DFT results

Task: estimate the a tunnelling model on HSE06 + SOC result for the Ga-for-Ge substitution at plane 5, site 3 (1 Ge + 3 Si coordination) in a-Ti0.50(Si,Ge)0.50-on-Si0.5Ge0.5 contact sample 13.
Answer: log10 of the contact resistivity in Ω cm² -9.34